DFT results

DFT (r2SCAN) run on Sr2Pd2Cu (Immm) finished: D(EF) = 0.31 per eV per atom
DFT (r2SCAN) run on orthorhombic Zr-Cu compound ZrCu3 (Pmmn) finished: D(EF) = 0.57 per eV per atom
DFT (r2SCAN) run on tetragonal yttrium silver phosphide (YAgP2) (P4/nmm) finished: D(EF) = 0.21 per eV per atom
DFT (r2SCAN) run on trigonal Ni-Ir-Zn compound Ni2IrZn6 (P-3m1) finished: D(EF) = 0.45 per eV per atom
DFT (r2SCAN) run on orthorhombic Y-In compound Y5In (Cmmm) finished: D(EF) = 1.02 per eV per atom
DFT (r2SCAN) run on Cu6InAl (Pmm2) finished: D(EF) = 0.31 per eV per atom
DFT (r2SCAN) run on SrPtIn5 (P4/mmm) finished: D(EF) = 0.33 per eV per atom
DFT (r2SCAN) run on orthorhombic Zr-Pd compound ZrPd5 (Cmmm) finished: D(EF) = 0.30 per eV per atom
DFT (r2SCAN) run on monoclinic Y4CNS2 (P2/m) finished: D(EF) = 0.21 per eV per atom
DFT (r2SCAN) run on hexagonal Mg-Pt-Au compound Mg6PtAu2 (P-62m) finished: D(EF) = 0.31 per eV per atom
DFT (r2SCAN) run on monoclinic Ba-Pd-In compound Ba3Pd2In (P21/c) finished: D(EF) = 0.73 per eV per atom
DFT (r2SCAN) run on orthorhombic Sc-Pd compound ScPd4 (Imma) finished: D(EF) = 0.56 per eV per atom
DFT (r2SCAN) run on tetragonal Zr2Cu2GeSiP2 (P-4m2) finished: D(EF) = 0.13 per eV per atom
DFT (r2SCAN) run on tetragonal Ir-Cu-Zn compound IrCu4Zn4 (I4/mmm) finished: D(EF) = 0.33 per eV per atom
DFT (r2SCAN) run on MnIr2Pt (P4/mmm) finished: D(EF) = 0.68 per eV per atom
DFT (r2SCAN) run on tetragonal Nb-Ni-In compound NbNi6In (P4/mmm) finished: D(EF) = 0.14 per eV per atom
r2SCAN+U run on triclinic rubidium plutonium oxide (RbPu3O9) (P-1) finished: D(EF) = 0.064 per eV per atom
DFT (r2SCAN) run on rhombohedral Pd-Au-Sn compound Pd8AuSn6 (R-3) finished: D(EF) = 0.37 per eV per atom
DFT (r2SCAN) run on ZrPd4Zn5 (P4/mmm) finished: D(EF) = 0.39 per eV per atom
DFT (r2SCAN) run on tetragonal Fe-Au compound FeAu2 (I4/mmm) finished: D(EF) = 0.57 per eV per atom
DFT (r2SCAN) run on TaNi4Au (F-43m) finished: D(EF) = 0.66 per eV per atom
r2SCAN+rVV10 run on PtCrTe4 (P2/m) finished: D(EF) = 0.32 per eV per atom
DFT (r2SCAN) run on monoclinic Fe-Ni compound FeNi2 (C2/m) finished: D(EF) = 0.73 per eV per atom
DFT (r2SCAN) run on orthorhombic Sc-Mn-Ni compound ScMnNi (Imma) finished: D(EF) = 0.57 per eV per atom
r2SCAN+rVV10 run on tetragonal CaEu2AsCl3 (P4/mmm) finished: D(EF) = 0.061 per eV per atom
DFT (r2SCAN) run on Co5Ge3 (C2/c) finished: D(EF) = 0.36 per eV per atom
DFT (r2SCAN) run on Sc4CuAg (F-43m) finished: D(EF) = 1.03 per eV per atom
DFT (r2SCAN) run on hexagonal Ir-Pd compound IrPd5 (P-6m2) finished: D(EF) = 1.26 per eV per atom
DFT (r2SCAN) run on tetragonal Sr-Pd-In compound SrPd2In2 (P4/nmm) finished: D(EF) = 0.48 per eV per atom
r2SCAN+rVV10 run on monoclinic rubidium thallium neptunium selenide (Rb3Tl2NpSe6) (C2/m) finished: D(EF) = 0.42 per eV per atom
DFT (r2SCAN) run on cubic Hf-Ti-Ni-Rh compound HfTiNiRh (F-43m) finished: D(EF) = 0.99 per eV per atom
DFT (r2SCAN) run on cubic V-Mo-Al compound V6MoAl (Pm-3) finished: D(EF) = 0.93 per eV per atom